Computed values

r2SCAN run on In6Se7 [P21/m] finished: E_form = -0.65 eV per atom